Simulation summary

Within hybrid DFT (HSE06), the Y-Cu-Ga compound Y3Cu2Ga9 (#12) is found to have a density of states N(E) averaged over approximately EF ± 0.4 eV of 0.278 states/eV per atom. Within rev-vdW-DF2, an antimony-for-titanium substitution in cubic Laves phase Cr2Ti (with 12.5% antimony) is found to have a density of states N(E) averaged over approximately EF ± 0.4 eV of 0.694 states/eV per atom. A neutral Ti vacancy in ScTi2Al4 (I4/mmm) (28-atom cell) was studied in DFT (LDA), where its density of states N(E) averaged over approximately EF ± 0.4 eV equals 0.907 states/eV per atom. Within hybrid DFT (HSE06), a neutral calcium antisite on the barium site in BaCaN4 (barium calcium nitride) (#5) (24 atoms/cell) is found to have a density of states N(E) averaged over approximately EF ± 0.4 eV of 0.373 states/eV per atom. An iron-for-rhodium substitution in Rh2CuGe (rhodium copper germanide) (#225) (1 in every 16 substituted) was studied in r²SCAN+rVV10 (remark: doubtful), where its density of states N(E) averaged over approximately EF ± 0.4 eV equals 0.392 states/eV per atom. Within DFT-PBEsol, a barium-for-strontium substitution (site 1 of 2) in Sr8Sb5Te (#82) (1 in every 16 substituted) is found to have a density of states N(E) averaged over approximately EF ± 0.4 eV of 0.552 states/eV per atom. A neutral Ir-on-Rh antisite in La2Ir3RhSi4 (P-4m2) (40-atom cell) was studied in DFT (r2SCAN), where its density of states N(E) averaged over approximately EF ± 0.4 eV equals 0.376 states/eV per atom. Within vdW-DF3-opt1, Ru2La2CGe2 (#12) is found to have a density of states N(E) averaged over approximately EF ± 0.4 eV of 0.519 states/eV per atom. Within DFT (r2SCAN), Co2PdNi (P-6m2) is found to have a density of states N(E) averaged over approximately EF ± 0.4 eV of 0.991 states/eV per atom, an electron spin polarization in an energy window around EF of -69.44 % and a maximum atom-resolved spin moment of 2.061 μB. Within DFT-PBEsol, a neutral indium antisite on the yttrium site in La-Y-Sc-In compound LaY2ScIn4 (#166) (32 atoms/cell) is found to have a density of states N(E) averaged over approximately EF ± 0.4 eV of 0.713 states/eV per atom. the Sr-Ag-Zn-Al compound Sr2Ag3ZnAl4 (#115) was studied in hybrid DFT (HSE06), where its density of states N(E) averaged over approximately EF ± 0.4 eV equals 0.399 states/eV per atom. Tl substituting for Al (site 2 of 3) in La2PtCu3Al4 (P-4m2) (1 in 16) was studied in r²SCAN+SOC, where its density of states N(E) averaged over approximately EF ± 0.4 eV equals 0.590 states/eV per atom. Within HSE03, neutral helium at an interstitial site in Th3P4-type La3Te4 (28 atoms/cell) is found to have a density of states N(E) averaged over approximately EF ± 0.4 eV of 0.626 states/eV per atom. Within HISS, Hf substituting for Pd in L12 PdCu3 (Pm-3m) (1 in 8) is found to have a density of states N(E) averaged over approximately EF ± 0.4 eV of 0.235 states/eV per atom. Sr2Ag4ZnSn3 (C222) was studied in DFT-PBEsol, where its density of states N(E) averaged over approximately EF ± 0.4 eV equals 0.447 states/eV per atom. Within r²SCAN+SOC, Zr3Pd4Sb4 (zirconium palladium antimonide) (#1) is found to have a density of states N(E) averaged over approximately EF ± 0.4 eV of 0.312 states/eV per atom. Sc3GeS2 (#164) was studied in WC, where its density of states N(E) averaged over approximately EF ± 0.4 eV equals 0.478 states/eV per atom. Within AM05, GaFe3N4 (gallium iron nitride) (#215) is found to have a density of states N(E) averaged over approximately EF ± 0.4 eV of 0.665 states/eV per atom. Within DFT-PBEsol, an arsenic-for-niobium substitution in D022 Al3Nb (with 20% arsenic) is found to have a density of states N(E) averaged over approximately EF ± 0.4 eV of 0.266 states/eV per atom. Al2Cu2Pd2TiHf (#115) was studied in AM05, where its density of states N(E) averaged over approximately EF ± 0.4 eV equals 0.440 states/eV per atom. Hf3Co6B3Si2Ge (Fmm2) was studied in r²SCAN+rVV10, where its density of states N(E) averaged over approximately EF ± 0.4 eV equals 0.432 states/eV per atom and its alloy formation enthalpy from the I4mm parent compounds HfCo2BSi and HfCo2BGe equals 2.835 meV atom⁻¹. A neutral Ga-on-Sb antisite in Ga4N2PSb (Pmm2) (32-atom cell) was studied in v2-sregTM, where its density of states N(E) averaged over approximately EF ± 0.4 eV equals 0.132 states/eV per atom. A neutral iron antisite on the strontium site in cubic perovskite FeSrO3 (#221) (35 atoms/cell) was studied in DFT (r2SCAN), where its density of states N(E) averaged over approximately EF ± 0.4 eV equals 0.228 states/eV per atom, its electron spin polarization in an energy window around EF equals -15.19 %, its cell spin magnetic moment equals 32.8 μB and its maximum atom-resolved spin moment equals 3.865 μB. Within HISS+SOC, the Sc-Au-Zn compound Sc3Au2Zn4 (#12) is found to have a density of states N(E) averaged over approximately EF ± 0.4 eV of 0.351 states/eV per atom.